[DFT (r2SCAN)] amorphous Ga-Zn oxide (Ga:Zn = 2:1), O atom (bonded to 3 Ga and 1 Zn at 1.88 to 2.14 Å), defect-free, quenched sample 4 (remark: such values missed their lab check; a learned potential made the glass): C_Q(¹⁷O) = 2.56 MHz, electric field gradient asymmetry parameter = 0.64
[HSE06 on r2SCAN geometries] amorphous In-Ga-Zn oxide (In:Ga:Zn = 2:3:1), O atom (bonded to 2 Ga and 1 Zn at 1.82 to 2.02 Å), defect-free, quenched sample 7 (remark: such values missed their lab check; a learned potential made the glass): C_Q(¹⁷O) = 6.19 MHz
[HSE06 on r2SCAN geometries] a-InGaO (In:Ga = 1:1), O atom (bonded to 3 Ga at 1.85 to 2.04 Å), quenched sample no. 7, free of defects (remark: such values missed their lab check; a learned potential made the glass): C_Q(¹⁷O) = 4.87 MHz
[HSE06 on r2SCAN geometries] a-GaZnO (Ga:Zn = 1:2), O atom (bonded to 1 Ga and 3 Zn; 3.41 Å from the defect) at interstitial H (charge +1; as a hydroxyl; nearest metals Zn at 2.3 Å, Zn at 2.4 Å, Ga at 2.5 Å, Zn at 2.8 Å and Zn at 3.0 Å) (remark: such values missed their lab check; a learned potential made the glass): C_Q(¹⁷O) = -3.80 MHz
[DFT (r2SCAN)] amorphous In-Ga oxide (In:Ga = 1:5), O atom (bonded to 4 Ga; 3.76 Å from the defect) at an O vacancy (charge 0; the missing O was bonded to 3 Ga; nearest metals Ga at 1.4 Å, Ga at 1.7 Å, Ga at 2.8 Å, Ga at 3.1 Å and Ga at 3.3 Å) (remark: such values missed their lab check; a learned potential made the glass; includes a lasting rearrangement of the glass): C_Q(¹⁷O) = -2.16 MHz, electric field gradient asymmetry parameter = 0.71
[DFT (r2SCAN)] amorphous mixed oxide of indium, gallium and zinc in the atomic proportions 2:1:3, O atom (bonded to 3 In and 1 Zn; 3.84 Å from the defect) at interstitial H (charge -1; as H on metal; nearest metals Zn at 1.7 Å, Zn at 1.9 Å, Zn at 2.5 Å, Zn at 2.8 Å and Zn at 3.1 Å) (remark: such values missed their lab check; a learned potential made the glass; usually not the lowest form at this charge; includes a lasting rearrangement of the glass): C_Q(¹⁷O) = -2.71 MHz, electric field gradient asymmetry parameter = 0.38
[LAK on r2SCAN geometries] amorphous mixed oxide of indium, gallium and zinc in the atomic proportions 2:1:1, O atom (bonded to 2 In and 1 Ga; 1.87 Å from the defect) at interstitial H (charge +1; as a hydroxyl; nearest metals Ga at 2.3 Å, In at 2.6 Å, In at 2.8 Å, Ga at 3.1 Å and In at 3.2 Å) (remark: such values missed their lab check; a learned potential made the glass; includes a lasting rearrangement of the glass): C_Q(¹⁷O) = 3.30 MHz
[HSE06 on r2SCAN geometries] a-GaZnO (Ga:Zn = 1:1), O atom (bonded to 2 Ga and 1 Zn at 1.85 to 2.11 Å), quenched sample no. 6, free of defects (remark: such values missed their lab check; a learned potential made the glass): C_Q(¹⁷O) = 5.13 MHz
[HSE06 on r2SCAN geometries] a-InZnO (In:Zn = 1:5), O atom (bonded to 4 Zn at 1.88 to 2.13 Å), quenched sample no. 4, free of defects (remark: such values missed their lab check; a learned potential made the glass): C_Q(¹⁷O) = 3.68 MHz
[HSE06 on r2SCAN geometries] a-InGaO (In:Ga = 3:1), O atom (bonded to 3 In and 1 Ga; 2.19 Å from the defect) at interstitial H (charge -1; as a hydroxyl; nearest metals Ga at 2.4 Å, In at 2.6 Å, In at 2.7 Å, In at 2.8 Å and In at 2.9 Å) (remark: such values missed their lab check; a learned potential made the glass; metals trap two of the electrons, and in HSE06 such forms are almost never as stable as charge +1; includes a lasting rearrangement of the glass): C_Q(¹⁷O) = -1.17 MHz
[LAK on r2SCAN geometries] amorphous In-Zn oxide (In:Zn = 5:1), O atom (bonded to 3 In and 1 Zn; to 4 In and 1 Zn without the defect; 3.60 Å from the defect) at an O vacancy (charge 0; the missing O was bonded to 2 In and 1 Zn; nearest metals In at 1.2 Å, In at 2.1 Å, Zn at 2.2 Å, Zn at 3.1 Å and In at 3.4 Å) (remark: such values missed their lab check; a learned potential made the glass): C_Q(¹⁷O) = -2.44 MHz
[LAK on r2SCAN geometries] a-GaZnO (Ga:Zn = 5:1), O atom (bonded to 4 Ga; to 3 Ga without the defect; 2.53 Å from the defect) at an O vacancy with one H 2.4 Å away (charge -1; as H on metal; the missing O was bonded to 3 Ga; the metals nearest to the vacant site are Ga at 1.5 Å, Ga at 1.7 Å, Ga at 2.1 Å, Ga at 3.1 Å and Zn at 3.4 Å) (remark: such values missed their lab check; a learned potential made the glass; metals trap two of the electrons): C_Q(¹⁷O) = 1.47 MHz
[DFT (r2SCAN)] amorphous mixed oxide of indium, gallium and zinc in the atomic proportions 4:1:1, O atom (bonded to 2 In and 1 Ga; 3.33 Å from the defect) at interstitial H (charge -1; as H on metal; nearest metals Zn at 1.6 Å, In at 1.9 Å, Ga at 2.8 Å, In at 2.9 Å and Ga at 3.0 Å) (remark: such values missed their lab check; a learned potential made the glass; usually not the lowest form at this charge; includes a lasting rearrangement of the glass): C_Q(¹⁷O) = 2.31 MHz, electric field gradient asymmetry parameter = 0.74
[HSE06 on r2SCAN geometries] amorphous mixed oxide of indium, gallium and zinc in the atomic proportions 10:1:1, O atom (bonded to 3 In; 2.90 Å from the defect) at an O vacancy with one H 2.7 Å away (charge -1; as H on metal; the missing O was bonded to 3 In; the metals nearest to the vacant site are Ga at 1.6 Å, In at 2.1 Å, In at 2.1 Å, In at 2.2 Å and In at 3.9 Å) (remark: such values missed their lab check; a learned potential made the glass; it may ionize in a larger cell; metals trap two of the electrons, and in HSE06 such forms are almost never as stable as charge +1): C_Q(¹⁷O) = 4.60 MHz
[LAK on r2SCAN geometries] amorphous In-Ga-Zn oxide (In:Ga:Zn = 3:2:1), O atom (bonded to 3 In and 1 Ga; 2.68 Å from the defect) at an O vacancy holding two H (charge +2; as one H on metal and a hydroxyl; the missing O was bonded to 3 In and 1 Ga; nearest metals In at 2.1 Å, In at 2.2 Å, Ga at 2.4 Å, In at 2.4 Å and Ga at 3.7 Å) (remark: such values missed their lab check; a learned potential made the glass): C_Q(¹⁷O) = 2.45 MHz
[HSE06 on r2SCAN geometries] a-InZnO (In:Zn = 2:1), O atom (bonded to 3 In; 3.34 Å from the defect) at an O vacancy with one H 3.3 Å away (charge -1; as H on metal; the missing O was bonded to 3 In and 1 Zn; the metals nearest to the vacant site are In at 1.8 Å, In at 1.9 Å, In at 2.0 Å, In at 3.4 Å and In at 3.5 Å) (remark: such values missed their lab check; a learned potential made the glass; metals trap two of the electrons, and in HSE06 such forms are almost never as stable as charge +1): C_Q(¹⁷O) = 3.63 MHz
[HSE06 on r2SCAN geometries] amorphous In-Ga-Zn oxide (In:Ga:Zn = 3:1:1), O atom (bonded to 3 In and 1 Zn; 3.84 Å from the defect) at an O vacancy holding one H (charge +1; as H on metal; the missing O was bonded to 2 In and 2 Zn; nearest metals Zn at 1.9 Å, Zn at 1.9 Å, In at 2.1 Å, In at 2.5 Å and Zn at 3.7 Å) (remark: such values missed their lab check; a learned potential made the glass): C_Q(¹⁷O) = -1.54 MHz
[DFT (r2SCAN)] amorphous InGaZnO4 quenched at 270 K/ps, O atom (of a hydroxyl; neighbours Zn at 2.04 Å (which has 4 O), In at 2.15 Å (5 O), In at 2.28 Å (4 O); H at 1.005 Å; 1.01 Å from the defect) at interstitial H (charge -1; as a hydroxyl; nearest metals In at 2.4 Å, In at 2.6 Å, Zn at 2.6 Å, Zn at 2.8 Å and Ga at 2.9 Å) (remark: such values missed their lab check; a learned potential made the glass; it may ionize in a larger cell; metals trap two of the electrons, and in HSE06 such forms are almost never as stable as charge +1; includes a lasting rearrangement of the glass; the sign means little, as η is near 1): C_Q(¹⁷O) = -3.82 MHz, electric field gradient asymmetry parameter = 0.96
[LAK on r2SCAN geometries] a-InGaO (In:Ga = 2:1), O atom (neighbours Ga at 1.88 Å (which has 5 O), In at 2.11 Å (6 O), In at 2.11 Å (6 O); 3.14 Å from the defect) at interstitial H (charge -1; as H on metal; nearest metals In at 1.8 Å, Ga at 2.5 Å, Ga at 2.8 Å, Ga at 2.9 Å and Ga at 3.0 Å) (remark: such values missed their lab check; a learned potential made the glass; usually not the lowest form at this charge; includes a lasting rearrangement of the glass): C_Q(¹⁷O) = 5.09 MHz, electric field gradient asymmetry parameter = 0.21
[DFT (r2SCAN)] amorphous In-Ga-Zn oxide (In:Ga:Zn = 2:1:2), O atom (bonded to 1 In, 2 Ga and 1 Zn at 1.88 to 2.27 Å), defect-free, quenched sample 7 (remark: such values missed their lab check; a learned potential made the glass; the sign means little, as η is near 1): C_Q(¹⁷O) = -1.93 MHz, electric field gradient asymmetry parameter = 0.99
[HSE06 on r2SCAN geometries] amorphous In-Zn oxide (In:Zn = 1:2), O atom (bonded to 1 In and 3 Zn; 3.95 Å from the defect) at an O vacancy with one H 2.9 Å away (charge -1; as H on metal; the missing O was bonded to 1 In and 3 Zn; the metals nearest to the vacant site are Zn at 1.5 Å, Zn at 1.6 Å, Zn at 1.9 Å, In at 2.7 Å and In at 2.9 Å) (remark: such values missed their lab check; a learned potential made the glass; metals trap two of the electrons, and in HSE06 such forms are almost never as stable as charge +1): C_Q(¹⁷O) = 1.70 MHz
[DFT (r2SCAN)] amorphous In-Ga-Zn oxide (In:Ga:Zn = 1:2:1), O atom (bonded to 2 In and 2 Zn at 2.04 to 2.22 Å), defect-free, quenched sample 6 (remark: such values missed their lab check; a learned potential made the glass; the sign means little, as η is near 1): C_Q(¹⁷O) = -1.94 MHz, electric field gradient asymmetry parameter = 0.96
[LAK on r2SCAN geometries] amorphous mixed oxide of indium, gallium and zinc in the atomic proportions 1:4:1, O atom (bonded to 3 Ga; 3.76 Å from the defect) at an O vacancy holding two H (charge 0; as two H on metals; the missing O was bonded to 1 In, 1 Ga and 2 Zn; nearest metals Zn at 1.9 Å, Zn at 2.0 Å, In at 2.2 Å, Ga at 2.3 Å and Ga at 3.6 Å) (remark: such values missed their lab check; a learned potential made the glass; includes a lasting rearrangement of the glass): C_Q(¹⁷O) = 5.85 MHz
[DFT (r2SCAN)] Ga2O3 in the amorphous phase, O atom (neighbours Ga at 1.83 Å (which has 5 O), Ga at 1.89 Å (4 O), Ga at 1.94 Å (5 O); 3.16 Å from the defect) at an O vacancy holding one H (charge +1; as H on metal; the missing O was bonded to 3 Ga; nearest metals Ga at 1.7 Å, Ga at 2.1 Å, Ga at 2.3 Å, Ga at 3.3 Å and Ga at 3.3 Å) (remark: such values missed their lab check; a learned potential made the glass): C_Q(¹⁷O) = 5.69 MHz, electric field gradient asymmetry parameter = 0.26